DFT results

clean (001) face of HfO₂ in the monoclinic phase, C atom (in C5HF6O2; bonded to 3 F and C; C-F 1.34 to 1.35 Å, C-C 1.51 Å) of reacted hexafluoroacetylacetone (enol) (split into C5HF6O2 (on Hf and O) and H (on O)), coverage 0.95 per nm²
functional: r2SCAN ΔSCF on r2SCAN+rVV10 geometries
remark: not checked against measurements; the surface is metastable, as it has a lower form; other products may be lower
C 1s photoelectron binding-energy shift ΔEb measured from the C of a free hexafluoroacetylacetone (Hhfac) molecule that is bonded to 3 F and C at heavy-atom distances of 1.34, 1.34, 1.34 and 1.52 Å: -2.10 eV
initial-state part of the C 1s shift (relative to C bonded to 3 F and C in gaseous Hhfac, 1.34, 1.34, 1.34 and 1.52 Å from its heavy neighbours): -1.09 eV
final-state (screening) part of the C 1s shift (relative to C bonded to 3 F and C in gaseous Hhfac, 1.34, 1.34, 1.34 and 1.52 Å from its heavy neighbours): -1.01 eV

(2×2)-O_hcp/Ru(0001) at θ_O = 0.25, C atom (in C4H11NSi; bonded to 2 H, N and C; one of 2 alike) of reacted SiH3(NEt2) (split into C4H11NSi (on O and Ru) and 2 × H (on Ru)), coverage 0.99 per nm²
functional: PBEsol ΔSCF on r2SCAN+rVV10 geometries
remark: not checked against measurements; other products may be lower
core-level C 1s binding-energy shift (relative to C bonded to 2 H, N and C in gaseous SiH3(NEt2), after adding the adsorbate-free surface's work function): -0.81 eV

O(2×1)/W(110) with threefold-hollow adsorption at θ_O = 0.5, C atom (in C2H6N; bonded to 3 H and N; one of 2 alike) of the adsorbed product of the step SiMe3(NMe2) → SiMe3* + NMe2*, coverage 0.88 per nm²
functional: r2SCAN ΔSCF on r2SCAN+rVV10 geometries
remark: not checked against measurements; the product may have lower forms
core-level C 1s binding-energy shift (relative to C bonded to 3 H and N in gaseous SiMe3(NMe2), after adding the adsorbate-free surface's work function): -0.89 eV
initial-state contribution to ΔEB(C 1s), referred to the vacuum level by adding the adsorbate-free slab's work function, relative to the C site with one N and 3 H neighbors in (CH3)3SiN(CH3)2(g): 1.46 eV
final-state contribution to the C 1s core-level shift relative to C bonded to 3 H and N in gas-phase SiMe3(NMe2) (work function of the adsorbate-free surface added): -2.35 eV

clean GaAs(110) slab, C atom (bonded to 2 H, C and Ga; C-C 1.53 Å, C-Ga 2.06 Å) of intact adsorbed GaEt3, coverage 0.74 per nm²
functional: PBEsol ΔSCF on r2SCAN+rVV10 geometries
remark: not checked against measurements; at best metastable, as a reacted form is lower
C 1s BE shift from C bonded to 2 H, C and Ga in gaseous GaEt3: -1.15 eV

amorphous Ta₂O₅ with a surface OH density of 4.7 nm⁻², C atom (in C12H29N3Ta; bonded to 2 H, N and C; one of 4 alike) of the adsorbed product of the step O-H* + Ta(NtBu)(NEt2)3 → O-Ta(NtBu)(NEt2)2* + HNEt2, coverage 0.79 per nm²
functional: HSE06 ΔSCF on r2SCAN+rVV10 geometries
remark: not checked against measurements; one small patch, and a learned potential made the glass; the surface is metastable, as it has a lower form; the product may have lower forms
core-level C 1s binding-energy shift (relative to C bonded to 2 H, N and C in gaseous Ta(NtBu)(NEt2)3, a mean over 6 such atoms): -1.34 eV

bare (111) surface of cubic bixbyite In₂O₃, C atom (bonded to 3 F and C; one of 2 alike) of intact adsorbed hexafluoroacetylacetone (enol), coverage 0.56 per nm²
functional: HSE06 ΔSCF on r2SCAN+rVV10 geometries
remark: not checked against measurements
C 1s chemical shift relative to C bonded to 3 F and C in gas-phase Hhfac, mean of 2 such atoms: -2.00 eV

α-cristobalite SiO₂(101) with OSiMe3 and OH coverages of 2.4 and 2.4 nm⁻², C atom (in a molecule with no bond to the surface; bonded to 3 H and C; one of 8 alike) of intact adsorbed Hf(NEt2)4, coverage 0.61 per nm²
functional: HSE06 ΔSCF on r2SCAN+rVV10 geometries
remark: not checked against measurements; one of several forms of this termination
core-level C 1s binding-energy shift (relative to C bonded to 3 H and C in gaseous Hf(NEt2)4): -0.61 eV

fluorinated wurtzite ZnO(10-10), with 11.9 F per nm², C atom (in CH3; bonded to 3 H, and to Zn of the surface) of reacted GaMe3 (split into C2H6Ga (on F and O) and CH3 (on Zn)), coverage 0.75 per nm²
functional: HSE06 ΔSCF on r2SCAN+rVV10 geometries
remark: not checked against measurements; the surface is metastable, as it has a lower form; other products may be lower
EB(C 1s) − EB(C 1s, C bonded to 3 H and Ga in gas-phase GaMe3): 0.35 eV

bare, unpassivated (0001) surface of the α polymorph of Al₂O₃, C atom (in C4H12NSi; bonded to 3 H and N; one of 2 alike) of reacted SiMe2(NMe2)2 (split into C4H12NSi (on Al and O) and C2H6N (on Al)), coverage 0.73 per nm²
functional: PBEsol ΔSCF on r2SCAN+rVV10 geometries
remark: not checked against measurements; other products may be lower
C 1s CLS (ref.: C bonded to 3 H and 1 N in BDMADMS gas): -0.14 eV

Si(100)(2×1) with 0.5 ML OH and 0.5 ML H paired on each dimer, with OH confined to one side of the row, C atom (in C16H41HfN4; bonded to 2 H, N and C; one of 8 alike) of reacted Hf(NEt2)4 (turned into C16H41HfN4 (with H from the slab, on O)), coverage 0.42 per nm²
functional: r2SCAN ΔSCF on r2SCAN+rVV10 geometries
remark: not checked against measurements; the surface is metastable, as it has a lower form; other products may be lower
core-level C 1s binding-energy shift (relative to C bonded to 2 H, N and C in gaseous Hf(NEt2)4, a mean over 8 such atoms): -0.69 eV
initial-state part of the C 1s shift (relative to C bonded to 2 H, N and C in gaseous Hf(NEt2)4, a mean over 8 such atoms): 0.29 eV
final-state (screening) part of the C 1s shift (relative to C bonded to 2 H, N and C in gaseous Hf(NEt2)4, a mean over 8 such atoms): -0.98 eV

clean TiN(100) slab, C atom (bonded to 3 H and O; one of 3 alike) of intact adsorbed Si(nPr)(OMe)3, coverage 0.56 per nm²
functional: RPBE ΔSCF on r2SCAN+rVV10 geometries
remark: not checked against measurements; the hole is probably overscreened in this small cell
core-level C 1s binding-energy shift (relative to C bonded to 3 H and O in gaseous Si(nPr)(OMe)3, a mean over 3 such atoms, after adding the adsorbate-free surface's work function): -2.02 eV

bare Mo(110), C atom (bonded to H, 2 C and Ru; one of 3 alike) of intact adsorbed (benzene)(1,3-cyclohexadiene)ruthenium, coverage 0.89 per nm²
functional: r2SCAN ΔSCF on r2SCAN+rVV10 geometries
remark: not checked against measurements; partly dissociated, with a bond stretched by over 18%; a charge-transfer final state, so the main line may lie higher
core-level C 1s binding-energy shift (relative to C bonded to H, 2 C and Ru in gaseous Ru(C6H6)(chd), a weighted mean over 8 such atoms, after adding the adsorbate-free surface's work function): -0.73 eV
final-state (screening) part of the C 1s shift (relative to C bonded to H, 2 C and Ru in gaseous Ru(C6H6)(chd), a weighted mean over 8 such atoms, after adding the adsorbate-free surface's work function): -2.46 eV

clean (100) facet of the cubic polymorph of TaN (distorted structure), C atom (in C2H6N; bonded to 3 H and N; one of 2 alike) of reacted Sn(NMe2)4 (split into C6H18N3Sn (on Ta) and C2H6N (on Ta)), coverage 0.65 per nm²
functional: PBEsol ΔSCF on r2SCAN+rVV10 geometries
remark: not checked against measurements; the thin slab distorts; the surface is metastable, as it has a lower form; the slab is probably too thin, so it may be 0.4 eV off; other products may be lower
work-function-corrected C 1s binding energy shift (adsorbate-free surface Φ added) from C bonded to 3 H and N in tetrakis(dimethylamido)tin(IV) vapour: -1.62 eV

model 4 of SiO₂ on polar 4H-SiC surfaces, C atom (bonded to 1 O at 1.40 Å and 3 C at 1.63 to 1.67 Å; bonded to the added O; 0.9 Å into the 4H-SiC from the interface at the Si face (0001) of 4H-SiC) at a regular C-C bond with added O (charge 0; 0.5 Å into the 4H-SiC from the interface at the Si face (0001) of 4H-SiC) in a stack
functional: HSE06 ΔSCF
remark: atoms' shifts narrowly missed their lab check; one small model of the interface; a bond of the stack has broken; the named bond stays whole, and another breaks
C 1s binding energy shift with respect to the average in the interior of defect-free 4H-SiC: 4.27 eV

clean Ir(111), C atom (in C11H10Co2O5; bonded to 2 C and 2 Co) of the adsorbed product of the step CCTBA → CO* + C11H10Co2O5* (CCTBA dissociates at its Co-C bond), coverage 0.98 per nm²
functional: RPBE ΔSCF on r2SCAN+rVV10 geometries
remark: not checked against measurements; the product may have lower forms
core-level C 1s binding-energy shift (relative to C bonded to 2 C and 2 Co in gaseous CCTBA, after adding the adsorbate-free surface's work function): -1.33 eV

bare Pnma-NiSi(010) (shortest cell edge along b), C atom (bonded to 3 H and C; one of 2 alike) of intact adsorbed iPrOH, coverage 0.89 per nm²
functional: r2SCAN ΔSCF on r2SCAN+rVV10 geometries
remark: not checked against measurements; the thin slab distorts; the surface is metastable, as it has a lower form; the hole is probably overscreened in this small cell
core-level C 1s binding-energy shift (relative to C bonded to 3 H and C in gaseous iPrOH, a mean over 2 such atoms, after adding the adsorbate-free surface's work function): -0.41 eV
final-state (screening) part of the C 1s shift (relative to C bonded to 3 H and C in gaseous iPrOH, a mean over 2 such atoms, after adding the adsorbate-free surface's work function): -1.83 eV

beta-Si₃N₄ (0001) (clean surface), C atom (bonded to 3 C and N; C-C 1.53 Å, C-N 1.56 Å) of intact adsorbed SiH2(NHtBu)2, coverage 0.67 per nm²
functional: HSE06 ΔSCF on r2SCAN+rVV10 geometries
remark: not checked against measurements; the surface is metastable, as it has a lower form; partly dissociated, with a bond stretched by over 18%; at best metastable, as a reacted form is lower
core-level C 1s binding-energy shift (relative to C bonded to N and 3 C in gaseous SiH2(NHtBu)2): 0.74 eV

hydroxylated monoclinic ZrO₂(-111) surface (4.5 bridging OH/nm²), C atom (in C6H17N2OZr; bonded to 3 H and N; one of 2 alike) of the adsorbed product of the step O-Zr(NEtMe)3* + H2O → O-Zr(NEtMe)2(OH)* + HNEtMe (earlier: Zr(NEtMe)4 binds at O-H and loses NEtMe as HNEtMe), coverage 0.75 per nm²
functional: PBEsol ΔSCF on r2SCAN+rVV10 geometries
remark: not checked against measurements; the product may have lower forms
carbon 1s core-level binding-energy shift relative to gas-phase TEMAZ C bonded to 3 H and N, averaged over 4 atoms: -0.64 eV

OH/H-terminated AlN(10-10) (one OH on each top-layer Al, one H on each top-layer N), C atom (bonded to 3 H and Al; one of 3 alike) of intact adsorbed AlMe3, coverage 1.08 per nm²
functional: r2SCAN ΔSCF on r2SCAN+rVV10 geometries
remark: not checked against measurements; the surface is metastable, as it has a lower form
C 1s BE shift from the vapor-phase AlMe3 value for C with bonds to 3 H and Al: -1.97 eV
initial-state contribution to the C 1s core-level shift relative to C bonded to 3 H and Al in gas-phase AlMe3: -0.86 eV
final-state (screening) contribution to the C 1s core-level shift relative to C bonded to 3 H and Al in gaseous AlMe3: -1.11 eV

hydroxylated hexagonal La2O3(0001), with 10.0 OH per nm², C atom (in C6H17N2OZr; bonded to 2 H, N and C; one of 2 alike) of the adsorbed product of the step O-Zr(NEtMe)3* + H2O → O-Zr(NEtMe)2(OH)* + HNEtMe (earlier: Zr(NEtMe)4 binds at O-H and loses NEtMe as HNEtMe), coverage 0.83 per nm²
functional: PBEsol ΔSCF on r2SCAN+rVV10 geometries
remark: not checked against measurements; one of several forms of this termination; the surface is metastable, as it has a lower form; the product may have lower forms; a little less sure, as it converged slowly
ΔEB(C 1s) relative to gas-phase tetrakis(ethylmethylamino)zirconium (C bonded to 2 H, N and C): -1.36 eV

Ge(100)-(2×1), with one OH and one H on each dimer, and every OH on the same side of the row, C atom (in C2H4; bonded to 2 H and C, and to Ge of the surface; one of 2 alike) of reacted C2H4 (inserted into a surface Ge-Ge bond), coverage 0.78 per nm²
functional: PBEsol ΔSCF on r2SCAN+rVV10 geometries
remark: not checked against measurements; other products may be lower
C 1s XPS chemical shift referenced to the C atom bonded to C and 2 H in the free C₂H₄ molecule: -2.02 eV

amorphous InGaZnO₄ with a surface OH density of 6.9 nm⁻², C atom (in C10H31N5Ta; bonded to 3 H and N; one of 10 alike) of reacted Ta(NMe2)5 (turned into C10H31N5Ta (with H from the slab, on Ga and O)), coverage 0.86 per nm²
functional: HSE06 ΔSCF on r2SCAN+rVV10 geometries
remark: not checked against measurements; one small patch, and a learned potential made the glass; the surface is metastable, as it has a lower form; other products may be lower
C 1s CLS relative to the C bound to 3 H and N in gas-phase PDMAT: 0.01 eV

clean GaN(10-10) slab, C atom (in C6H16NSi; bonded to 3 H and C; C-C 1.53 Å) of reacted SiH3(NiPr2) (split into C6H16NSi (on Ga and N) and H (on Ga)), coverage 1.01 per nm²
functional: HSE06 ΔSCF on r2SCAN+rVV10 geometries
remark: not checked against measurements; other products may be lower
C 1s XPS chemical shift referenced to the C atom bonded to C and 3 H in the free SiH₃(NiPr₂) molecule: -0.57 eV

clean RuAl(110) slab, C atom (bonded to 3 F and C; one of 2 alike) of intact adsorbed hexafluoroacetylacetone (enol), coverage 1.00 per nm²
functional: PBEsol ΔSCF on r2SCAN+rVV10 geometries
remark: not checked against measurements
core-level C 1s binding-energy shift (relative to C bonded to 3 F and C in gaseous Hhfac, a mean over 2 such atoms, after adding the adsorbate-free surface's work function): -2.58 eV

4H-SiC, pair made of a magnesium-for-silicon substitution and an oxygen interstitial (Mg_Si–Oᵢ), 4H polytype, charge -2, on the Si site with 4 C at 1.88 to 1.89 Å and the C site with 4 Si at 1.88 to 1.90 Å, atom: C with 1 O at 1.42 Å, 2 Si at 1.76 Å and 1 Mg at 2.18 Å, 1.4 Å from the defect
functional: PBEsol ΔSCF on r2SCAN geometries
remark: such values missed their lab check
C 1s core-level shift relative to the same site in the perfect crystal: -1.02 eV
C 1s BE shift referenced to the mean over C sites in the pristine host: -1.05 eV